{"formula": "a free-standing (100) film of 6 cation layers cut from polar orthorhombic (Pca21) ZrO2", "case": "polar axis c, with 2 × (O replaced by 2 F) on each face per 26 Å² cell", "xc": "LDA on r2SCAN+rVV10 geometries", "remark": "not checked against measurements; the bare film is only metastable", "E(products) − E(reactants) per O replaced by 2 F when the clean slab reacts with HF and liberates H2O [eV]": -2.326}
{"formula": "unsupported (100) nanosheet comprising 8 cationic layers of t-Hf0.5Zr0.5O2 (P42/nmc)", "case": "indexing cell: 3.6 × 3.6 × 5.2 Å, cation order: alternating Hf/Zr planes, HCl coverage: 3 per 37 Å² cell on each face", "xc": "PBEsol on r2SCAN+rVV10 geometries", "remark": "not checked against measurements; the bare film is only metastable", "[E(slab + n HCl) − E(bare slab) − n E(HCl)]/n [eV]": -1.546}
{"formula": "unsupported (001) nanosheet comprising 6 cationic layers of t-HfO2 (P42/nmc)", "case": "hkl in the 3.6 × 3.6 × 5.2 Å cell setting, 4 H2O/25 Å² adsorbed on each face", "xc": "PBEsol on r2SCAN+rVV10 geometries", "remark": "the same calculation in r2SCAN+rVV10 missed its lab check; the bare film is only metastable; it may have no barrier to the lower form; only metastable", "[E(slab + n H2O) − E(bare slab) − n E(H2O)]/n [eV]": -0.967}